DFT results

compound & space group & case & functional & remark & result \\
\hline
Hf$_2$Sr$_2$BaO$_7$ & I4/mmm & mobile electrons & HSE06 with spin–orbit coupling & - & S (300 K, doping 1e+18 cm⁻³) -471 μV/K; S (300 K, doping 1e+19 cm⁻³) -275 μV/K; S (300 K, doping 1e+20 cm⁻³) -91 μV/K; S (300 K, doping 1e+21 cm⁻³) -19 μV/K \\
AgOCN & P2$_1$/m & p-type transport & HSE06 with spin–orbit coupling & - & S (300 K, doping 1e+18 cm⁻³) 641 μV/K; S (300 K, doping 1e+19 cm⁻³) 443 μV/K; S (300 K, doping 1e+20 cm⁻³) 249 μV/K; S (300 K, doping 1e+21 cm⁻³) 85 μV/K \\
InPt$_2$Zr$_2$Sb & I$\bar{4}$2d & p-type transport & HSE06 with spin–orbit coupling & - & S (300 K, doping 1e+18 cm⁻³) 548 μV/K; S (300 K, doping 1e+19 cm⁻³) 351 μV/K; S (300 K, doping 1e+20 cm⁻³) 166 μV/K; S (300 K, doping 1e+21 cm⁻³) 45 μV/K \\
W$_2$UNa$_2$O$_{10}$ & P$\bar{1}$ & mobile electrons & r²SCAN with spin–orbit coupling & The electrons are so heavy that they may hop rather than move in bands, which the calculation assumes & S (300 K, doping 1e+18 cm⁻³) -746 μV/K; S (300 K, doping 1e+19 cm⁻³) -547 μV/K; S (300 K, doping 1e+20 cm⁻³) -347 μV/K; S (300 K, doping 1e+21 cm⁻³) -136 μV/K \\
Al2Si4O10(O2) & P-1 & electrons & HSE06 with spin–orbit coupling & The electrons are so heavy that they may hop rather than move in bands, which the calculation assumes & S (300 K, doping 1e+18 cm⁻³) -643 μV/K; S (300 K, doping 1e+19 cm⁻³) -445 μV/K; S (300 K, doping 1e+20 cm⁻³) -250 μV/K; S (300 K, doping 1e+21 cm⁻³) -74 μV/K \\
SrV2O6 & C2/c & electrons & HSE06 with spin–orbit coupling & - & S (300 K, doping 1e+18 cm⁻³) -698 μV/K; S (300 K, doping 1e+19 cm⁻³) -500 μV/K; S (300 K, doping 1e+20 cm⁻³) -306 μV/K; S (300 K, doping 1e+21 cm⁻³) -136 μV/K \\
BaGa2GeSe6 & P1 & electrons & r²SCAN with spin–orbit coupling & - & S (300 K, doping 1e+18 cm⁻³) -602 μV/K; S (300 K, doping 1e+19 cm⁻³) -405 μV/K; S (300 K, doping 1e+20 cm⁻³) -212 μV/K; S (300 K, doping 1e+21 cm⁻³) -59 μV/K \\
ScBi$_3$O$_7$ & C222$_1$ & p-type transport & HSE06 with spin–orbit coupling & - & S (300 K, doping 1e+18 cm⁻³) -111 μV/K; S (300 K, doping 1e+19 cm⁻³) 182 μV/K; S (300 K, doping 1e+20 cm⁻³) 128 μV/K; S (300 K, doping 1e+21 cm⁻³) 83 μV/K \\
Sc$_2$MgS$_4$ thiospinel & - & p-type transport & HSE06 with spin–orbit coupling & - & S (300 K, doping 1e+18 cm⁻³) 562 μV/K; S (300 K, doping 1e+19 cm⁻³) 365 μV/K; S (300 K, doping 1e+20 cm⁻³) 185 μV/K; S (300 K, doping 1e+21 cm⁻³) 71 μV/K \\
AlZnAsSe & R3m & mobile electrons & r²SCAN with spin–orbit coupling & - & S (300 K, doping 1e+18 cm⁻³) -250 μV/K; S (300 K, doping 1e+19 cm⁻³) -92 μV/K; S (300 K, doping 1e+20 cm⁻³) -42 μV/K \\
orthorhombic OsB$_2$ & - & mobile electrons & r²SCAN with spin–orbit coupling & The undoped crystal's own electrons and holes change the coefficient by 10 μV/K or more up to 10²¹ per cm³ at 300 K, up to 10²¹ at 600 K and up to 10²¹ at 900 K, and the second set's often at heavier doping and lower temperature too. Those values hang on the overlap, and on giving electrons and holes the same relaxation time. r2SCAN can close a real gap. HSE06 gives these bands no gap & S (300 K, doping 1e+18 cm⁻³) -2 μV/K; S (300 K, doping 1e+19 cm⁻³) -2 μV/K; S (300 K, doping 1e+20 cm⁻³) -2 μV/K; S (300 K, doping 1e+21 cm⁻³) -3 μV/K \\
Sr4Ta2O9 & P63/m & holes & HSE06 with spin–orbit coupling & The holes are so heavy that they may hop rather than move in bands, which the calculation assumes & S (300 K, doping 1e+18 cm⁻³) 746 μV/K; S (300 K, doping 1e+19 cm⁻³) 548 μV/K; S (300 K, doping 1e+20 cm⁻³) 350 μV/K; S (300 K, doping 1e+21 cm⁻³) 153 μV/K \\
ordered AgIn$_{0.5}$Ga$_{0.5}$Se$_2$ & I$\bar{4}$ & mobile electrons & r²SCAN with spin–orbit coupling & The undoped crystal's own electrons and holes change the coefficient by 10 μV/K or more up to 10¹⁸ per cm³ at 900 K, and the second set's often at heavier doping and lower temperature too. Those values hang on the gap, and on giving electrons and holes the same relaxation time. r2SCAN usually makes a gap too narrow. HSE06 gives these bands a gap of 1.15 eV & S (300 K, doping 1e+18 cm⁻³) -190 μV/K; S (300 K, doping 1e+19 cm⁻³) -63 μV/K \\
Ba$_5$Sb$_2$O$_2$ & P4/mmm & p-type transport & r²SCAN with spin–orbit coupling & The undoped crystal's own electrons and holes change the coefficient by 10 μV/K or more up to 10¹⁸ per cm³ at 600 K and up to 10¹⁹ at 900 K, and the second set's often at heavier doping and lower temperature too. Those values hang on the gap, and on giving electrons and holes the same relaxation time. r2SCAN usually makes a gap too narrow. HSE06 gives these bands a gap of 0.68 eV & S (300 K, doping 1e+18 cm⁻³) 330 μV/K; S (300 K, doping 1e+19 cm⁻³) 156 μV/K; S (300 K, doping 1e+20 cm⁻³) 69 μV/K; S (300 K, doping 1e+21 cm⁻³) 20 μV/K \\
ZrCa$_2$O$_4$ & Pbam & p-type transport & HSE06 with spin–orbit coupling & - & S (300 K, doping 1e+18 cm⁻³) 700 μV/K; S (300 K, doping 1e+19 cm⁻³) 502 μV/K; S (300 K, doping 1e+20 cm⁻³) 306 μV/K; S (300 K, doping 1e+21 cm⁻³) 125 μV/K \\
In2Te2Se & I41md & holes & HSE06 with spin–orbit coupling & - & S (300 K, doping 1e+18 cm⁻³) 411 μV/K; S (300 K, doping 1e+19 cm⁻³) 228 μV/K; S (300 K, doping 1e+20 cm⁻³) 108 μV/K; S (300 K, doping 1e+21 cm⁻³) 56 μV/K \\
Sr3Se2S & P-3m1 & holes & HSE06 with spin–orbit coupling & - & S (300 K, doping 1e+18 cm⁻³) 474 μV/K; S (300 K, doping 1e+19 cm⁻³) 285 μV/K; S (300 K, doping 1e+20 cm⁻³) 133 μV/K; S (300 K, doping 1e+21 cm⁻³) 32 μV/K \\
GaLaTeO$_6$ & P$\bar{3}$1c & p-type transport & HSE06 with spin–orbit coupling & - & S (300 K, doping 1e+18 cm⁻³) 754 μV/K; S (300 K, doping 1e+19 cm⁻³) 556 μV/K; S (300 K, doping 1e+20 cm⁻³) 358 μV/K; S (300 K, doping 1e+21 cm⁻³) 167 μV/K \\
TeSe$_3$O$_9$ & Cc & mobile electrons & r²SCAN with spin–orbit coupling & - & S (300 K, doping 1e+18 cm⁻³) -623 μV/K; S (300 K, doping 1e+19 cm⁻³) -425 μV/K; S (300 K, doping 1e+20 cm⁻³) -232 μV/K; S (300 K, doping 1e+21 cm⁻³) -64 μV/K \\
anti-Ruddlesden-Popper Sr$_4$P$_2$O & - & mobile electrons & HSE06 with spin–orbit coupling & - & S (300 K, doping 1e+18 cm⁻³) -360 μV/K; S (300 K, doping 1e+19 cm⁻³) -175 μV/K; S (300 K, doping 1e+20 cm⁻³) -50 μV/K \\
Ag3CrO4Cl & P4/nmm & holes & HSE06 with spin–orbit coupling & - & S (300 K, doping 1e+18 cm⁻³) 671 μV/K; S (300 K, doping 1e+19 cm⁻³) 473 μV/K; S (300 K, doping 1e+20 cm⁻³) 277 μV/K; S (300 K, doping 1e+21 cm⁻³) 93 μV/K \\
beta-TiBa$_2$O$_4$ & - & p-type transport & r²SCAN with spin–orbit coupling & - & S (300 K, doping 1e+18 cm⁻³) 638 μV/K; S (300 K, doping 1e+19 cm⁻³) 441 μV/K; S (300 K, doping 1e+20 cm⁻³) 247 μV/K; S (300 K, doping 1e+21 cm⁻³) 86 μV/K \\
beta-PbTeO$_3$ & - & p-type transport & HSE06 with spin–orbit coupling & - & S (300 K, doping 1e+18 cm⁻³) 674 μV/K; S (300 K, doping 1e+19 cm⁻³) 476 μV/K; S (300 K, doping 1e+20 cm⁻³) 282 μV/K; S (300 K, doping 1e+21 cm⁻³) 113 μV/K \\
SnTiO$_4$ & I$\bar{4}$m2 & p-type transport & r²SCAN with spin–orbit coupling & - & S (300 K, doping 1e+18 cm⁻³) 751 μV/K; S (300 K, doping 1e+19 cm⁻³) 553 μV/K; S (300 K, doping 1e+20 cm⁻³) 355 μV/K; S (300 K, doping 1e+21 cm⁻³) 163 μV/K \\